First-principles data

When Ti2RuAl3 (P63/mmc) is calculated with r²SCAN, the d(log moment)/d(log volume) is 2.44 and the bulk modulus B is 149 GPa. We ran r²SCAN on Co4NiPt5 intermetallic (P4/mmm, tetragonal) and found that its d(log moment)/d(log volume) is 0.46 and its bulk modulus B is 229 GPa. When FNiO2 (C222_1, orthorhombic) is calculated with r2SCAN+U, the d(log moment)/d(log volume) is 0.72 and the bulk modulus B is 90.7 GPa. When CuO6RhTe (P-31c, trigonal) is calculated with r²SCAN, the d(log moment)/d(log volume) is 0.03 and the bulk modulus B is 134 GPa. We ran r²SCAN on Zr2CoSi2 (C2/m) and found that its d(log moment)/d(log volume) is 2.42 and its bulk modulus B is 160 GPa. When AsFe2NSr (Cmcm, orthorhombic) is calculated with r²SCAN, the d(log moment)/d(log volume) is 0.64 and the bulk modulus B is 96.5 GPa. When Eu2Mo3O12 (C2/c) is calculated with r²SCAN, the d(log moment)/d(log volume) is 0.11 and the bulk modulus B is 62.4 GPa. When the manganese platinum arsenide MnPt5As (P4/mmm, tetragonal) is calculated with r²SCAN, the d(log moment)/d(log volume) is 0.24 and the bulk modulus B is 209 GPa. When ThMoB4 (Cmmm) is calculated with r²SCAN, the d(log moment)/d(log volume) is 3.27 and the bulk modulus B is 225 GPa. We ran r²SCAN on Ni2Pt3Cu intermetallic (P4/mmm, tetragonal) and found that its d(log moment)/d(log volume) is 0.84 and its bulk modulus B is 223 GPa. When Co8Pd intermetallic (I4/mmm, tetragonal) is calculated with r²SCAN, the d(log moment)/d(log volume) is 0.53 and the bulk modulus B is 191 GPa. We ran r²SCAN on Ni4Al intermetallic (I4/m, tetragonal) and found that its d(log moment)/d(log volume) is 1.90 and its bulk modulus B is 201 GPa. When Ba2ZrIrO6 (Fm-3m) is calculated with r²SCAN, the d(log moment)/d(log volume) is 0.14 and the bulk modulus B is 179 GPa. When the lanthanum manganese germanide LaMnGe3 (I4mm, tetragonal) is calculated with r²SCAN, the d(log moment)/d(log volume) is 1.56 and the bulk modulus B is 71.6 GPa. We ran r²SCAN on the iron nickel silicide Fe3Ni3Si2 (Pmmm, orthorhombic) and found that its d(log moment)/d(log volume) is 0.99 and its bulk modulus B is 199 GPa. We ran r²SCAN on CrPd6Ga (P4/mmm) and found that its d(log moment)/d(log volume) is 0.80 and its bulk modulus B is 172 GPa.